Simulation summary

Calculations on ZnSnO2 (P4/nmm) (4 + 4 superlattice) with DFT (LDA) yield an atomic volume of 13.6 Å^3/atom.
With DFT-PBE, we obtain for Co2Pt3Ni3 (Pmmm) an average DOS within approximately ±0.4 eV of the Fermi level of 1.320 states/eV per atom, a spin polarization near the Fermi level of -56.11 % and a largest local magnetic moment (spin contribution) of 1.871 μ_B.